| Compound | Symmetry | Functional | Result |
|---|---|---|---|
| AlY<sub>5</sub>Si<sub>5</sub> | Cmcm, No. 63 | r²SCAN | elastic stiffness C44 52.4 GPa; elastic stiffness C55 83.5 GPa; elastic stiffness C66 66.2 GPa |
| Ag<sub>5</sub>Ni<sub>2</sub>Y<sub>4</sub> | P2/m, No. 10 | r²SCAN | elastic stiffness C44 30.0 GPa; elastic stiffness C55 25.7 GPa; elastic stiffness C66 27.2 GPa; elastic stiffness C15 -5.3 GPa; elastic stiffness C25 -1.6 GPa; elastic stiffness C35 5.9 GPa |
| Ba2OF2 | Ibam | r²SCAN | elastic stiffness C44 10.2 GPa; elastic stiffness C55 22.5 GPa; elastic stiffness C66 8.0 GPa |
| PdMoTiHf | P4mm, No. 99 | r²SCAN | elastic stiffness C11 263 GPa; elastic stiffness C12 134 GPa; elastic stiffness C13 109 GPa; elastic stiffness C33 272 GPa; elastic stiffness C44 42.6 GPa; elastic stiffness C66 51.6 GPa |
| PdPrKO<sub>3</sub> | C2/m, No. 12 | r²SCAN | elastic stiffness C44 26.2 GPa; elastic stiffness C55 30.0 GPa; elastic stiffness C66 61.7 GPa; elastic stiffness C15 16.0 GPa; elastic stiffness C25 4.9 GPa; elastic stiffness C35 0.7 GPa |
| V<sub>5</sub>MgO<sub>10</sub> | P1, No. 1 | r2SCAN+U | elastic stiffness C24 2.3 GPa; elastic stiffness C25 -4.0 GPa; elastic stiffness C26 -26.1 GPa; elastic stiffness C34 -4.5 GPa; elastic stiffness C35 6.1 GPa; elastic stiffness C36 -18.3 GPa |
| GaNi<sub>5</sub>As<sub>2</sub> | Immm, No. 71 | r²SCAN | elastic stiffness C44 69.6 GPa; elastic stiffness C55 52.8 GPa; elastic stiffness C66 67.2 GPa |
| AlPtMg<sub>2</sub> | P6<sub>3</sub>/mmc, No. 194 | r²SCAN | elastic stiffness C11 195 GPa; elastic stiffness C12 85.2 GPa; elastic stiffness C13 50.8 GPa; elastic stiffness C33 135 GPa; elastic stiffness C44 57.5 GPa |
| MnSr<sub>2</sub>S<sub>2</sub>F<sub>2</sub> | P-4m2, No. 115 | r²SCAN | elastic stiffness C11 122 GPa; elastic stiffness C12 26.8 GPa; elastic stiffness C13 43.6 GPa; elastic stiffness C33 87.7 GPa; elastic stiffness C44 40.0 GPa; elastic stiffness C66 25.2 GPa |
| C<sub>12</sub>H<sub>13</sub>BrO<sub>2</sub> | C2, No. 5 | r2SCAN+rVV10 | elastic stiffness C11 17.2 GPa; elastic stiffness C12 10.5 GPa; elastic stiffness C13 10.3 GPa; elastic stiffness C22 14.9 GPa; elastic stiffness C23 8.6 GPa; elastic stiffness C33 25.3 GPa |
| Al<sub>3</sub>Cr<sub>4</sub>V<sub>2</sub>C<sub>3</sub> | C2/c, No. 15 | r²SCAN | elastic stiffness C46 -0.3 GPa |
| Mn<sub>3</sub>La<sub>11</sub>C<sub>18</sub> | R-3, No. 148 | r²SCAN | elastic stiffness C15 0.8 GPa |
| Ti<sub>2</sub>CSb | P6<sub>3</sub>/mmc, No. 194 | r²SCAN | elastic stiffness C11 203 GPa; elastic stiffness C12 156 GPa; elastic stiffness C13 89.4 GPa; elastic stiffness C33 241 GPa; elastic stiffness C44 98.2 GPa |
| Ir2NiGe | Fmmm | r²SCAN | elastic stiffness C44 119 GPa; elastic stiffness C55 115 GPa; elastic stiffness C66 110 GPa |
| gadolinium titanate | Cmc2<sub>1</sub>, No. 36 | r²SCAN | elastic stiffness C11 291 GPa; elastic stiffness C12 119 GPa; elastic stiffness C13 171 GPa; elastic stiffness C22 227 GPa; elastic stiffness C23 86.0 GPa; elastic stiffness C33 184 GPa |
| CuGe<sub>2</sub>P<sub>3</sub> | Cc, No. 9 | r²SCAN | elastic stiffness C46 -14.6 GPa |